First-principles data

Crystal	Symmetry	Method	Result	expt.
hexagonal Zn$_{2}$Mo$_{3}$O$_{8}$(10-10) slab	P6$_{3}$mc, no. 186	r2SCAN+U	ionization energy 4.7 eV	Zn2Mo3O8 (P63mc): ionisation energy 6.3 eV (polycrystalline film, UPS)
Zr2CuAs	P21/m	r2SCAN	energy of formation -0.8 eV/atom	-